First-principles data

formula, symmetry, case, theory, remark, result
hexagonal LiF2H, "P63/mmc, No. 194", "neutral V_F center, 32-atom cell", GGA-PBEsol, -, net spin moment of the cell 1 μB; largest spin moment on one atom 0.355 μB
tetragonal potassium gold hydride (KAuH3), "I4/mmm, No. 139", "Ca_K center, 1 in 8", GGA-PBEsol, doubtful, net spin moment of the cell 0.327 μB; largest spin moment on one atom 0.014 μB
Sr2LaSbO6, P21/c, "neutral Sb vacancy, 40-atom cell", MVS, -, net spin moment of the cell 5.012 μB; largest spin moment on one atom 0.652 μB
rhombohedral Ba2SrTeO6, "R-3, No. 148", "Ag_Sr center, 1 in 4", mBJ, -, net spin moment of the cell 1 μB; largest spin moment on one atom 0.433 μB
cubic silver vanadium selenide (Ag3VSe4), "P-43m, No. 215", "neutral vanadium-on-Ag antisite, 32-atom cell", LDA, -, net spin moment of the cell 1.993 μB; largest spin moment on one atom 1.104 μB
tetragonal Cu2InBS4, "I-4, No. 82", "P_S center, 1 in 20", PBEsol+D3(BJ), "doubtful: the moment doesn't fit the electron count, so bands are partly filled on this k-mesh", net spin moment of the cell 0.824 μB; largest spin moment on one atom 0.122 μB
orthorhombic scandium gallium oxide (Sc3GaO6), "Cmc21, No. 36", "neutral V_Ga center, 40-atom cell", GGA-PBEsol, -, net spin moment of the cell 3 μB; largest spin moment on one atom 0.603 μB
hexagonal yttrium copper telluride (Y2Cu2Te), "P-6m2, No. 187", "Mn_Cu center (site 2 of 2), 12.5% Mn", GGA-PBEsol, doubtful, net spin moment of the cell 3.08 μB
triclinic BaZnP2O7, "P-1, No. 2", "Rb_Ba center, 1 in 4", BLYP+D3, -, net spin moment of the cell 0.993 μB; largest spin moment on one atom 0.091 μB
6H-perovskite NaBa3Ru2O9, -, "Mn_Ru center, 1 in 4", r²SCAN+rVV10, not the ground state, net spin moment of the cell 9 μB; largest spin moment on one atom 2.051 μB
wurtzite-derived Mg2PN3, -, "Ag_Mg center, 1 in 16", r²SCAN+rVV10, -, net spin moment of the cell 1 μB; largest spin moment on one atom 0.263 μB
rhombohedral MgCdSeTe, "R3m, No. 160", "Bi_Cd center, 1 in 16", r²SCAN, "doubtful: the moment doesn't fit the electron count, so bands are partly filled on this k-mesh", net spin moment of the cell 0.750 μB; largest spin moment on one atom 0.228 μB
monoclinic zinc molybdenum oxide (ZnMoO4), "P2/c, No. 13", "Rh_Mo center, 1 in 4", BLYP, -, net spin moment of the cell 3 μB; largest spin moment on one atom 1.183 μB
monoclinic Ba2SrNBi, "P2/m, No. 10", "Ge_Bi center, 1 in 6", LDA, doubtful, net spin moment of the cell 0.001 μB; largest spin moment on one atom 0.000 μB
titanite-type CaGe2O5, "C2/c, No. 15", "K_Ca center, 1 in 4", PBEsol+SOC, -, "net spin moment of the cell 1 μB; largest spin moment on one atom 0.556 μB; largest orbital moment on one atom, in size 0.002 μB"
trigonal TiPt4Se8Te2, "P3m1, No. 156", "neutral Se_Pt center (site 3 of 4), 45-atom cell", HSE06+D3(BJ), -, net spin moment of the cell 0.166 μB; largest spin moment on one atom 0.066 μB
trigonal ordered HfS1.5Se0.5, "P3m1, No. 156", "Ta_Hf center (site 4 of 4), 1 in 12", B3LYP, doubtful, net spin moment of the cell 0.500 μB; largest spin moment on one atom 0.194 μB
cubic lutetium aluminum oxide (Lu3Al5O12), "Ia-3d, No. 230", "Hf_Lu center, 1 in 12", EV93, -, net spin moment of the cell 0.995 μB; largest spin moment on one atom 0.564 μB
monoclinic ordered Sn0.1Ge0.3Si0.6, "Cm, No. 8", "neutral V_Si center (site 4 of 6), 30-atom cell", r²SCAN, "doubtful: the moment doesn't fit the electron count, so bands are partly filled on this k-mesh", net spin moment of the cell 0.667 μB; largest spin moment on one atom 0.096 μB
tetragonal copper manganese gallium selenide (Cu2MnGaSe4), "I-42m, No. 121", "neutral V_Mn center, 32-atom cell", HSE, -, net spin moment of the cell 9 μB; largest spin moment on one atom 4.317 μB
ε-FeSi, P213, "Ir substituting for Si, 6.25% Ir", HLE17, "doubtful: the moment doesn't fit the electron count, so bands are partly filled on this k-mesh", net spin moment of the cell 23.67 μB; largest spin moment on one atom 2.325 μB
alpha-cristobalite GeO2, P41212, "Ag substituting for Ge, 1 in 8", GGA-PBEsol, -, net spin moment of the cell 1 μB; largest spin moment on one atom 0.175 μB
Sr4AuN2I, R-3m, "Se substituting for I, 1 in 4", GGA-PBEsol, "doubtful: the moment doesn't fit the electron count, so bands are partly filled on this k-mesh", net spin moment of the cell 0.884 μB; largest spin moment on one atom 0.184 μB
monoclinic Li3LaAt6, "C2, No. 5", "neutral La_Li center (site 2 of 3), 30-atom cell", LC-ωPBE, -, net spin moment of the cell 2 μB; largest spin moment on one atom 0.517 μB
monoclinic barium lanthanum fluoride (BaLaF5), "C2/c, No. 15", "Y_Ba center, 1 in 6", r²SCAN, -, net spin moment of the cell 1 μB; largest spin moment on one atom 0.109 μB
tetragonal rubidium strontium calcium arsenide (Rb2SrCaAs2), "P-4m2, No. 115", "neutral V_Sr center, 24-atom cell", PBEsol+SOC, -, "net spin moment of the cell 1.953 μB; largest spin moment on one atom 0.163 μB; largest orbital moment on one atom, in size 0.014 μB"
trigonal Ga5Al3TeSe7, "P3m1, No. 156", "Br_Se center (site 3 of 7), 1 in 21", rev-vdW-DF2, doubtful, net spin moment of the cell 0.303 μB; largest spin moment on one atom 0.013 μB
hexagonal SiO2, "P6322, No. 182", "H_O center (site 1 of 2), 1 in 24", GGA-PBEsol, -, net spin moment of the cell 1.002 μB; largest spin moment on one atom 0.190 μB
rhombohedral calcium bismuth iodide (Ca2BiI), "R-3m, No. 166", "neutral V_I center, 28-atom cell", mTASK, -, net spin moment of the cell 1 μB; largest spin moment on one atom 0.010 μB
monoclinic beryllium phosphide (BeP2), "C2/c, No. 15", "Cl_P center (site 1 of 5), 1 in 48", GGA-PBEsol, "doubtful: the moment doesn't fit the electron count, so bands are partly filled on this k-mesh", net spin moment of the cell 0.744 μB; largest spin moment on one atom 0.106 μB
cubic Mn-Co-Al compound Mn2CoAl, "F-43m, No. 216", "Sb_Co center, 1 in 8", r²SCAN, "doubtful: the moment doesn't fit the electron count, so bands are partly filled on this k-mesh", net spin moment of the cell 69.33 μB; largest spin moment on one atom 3.907 μB
Ga5PAs3Sb, R3m, "Si substituting for As (site 1 of 3), 1 in 12", OFR2, "doubtful: the moment doesn't fit the electron count, so bands are partly filled on this k-mesh", net spin moment of the cell 0.554 μB; largest spin moment on one atom 0.046 μB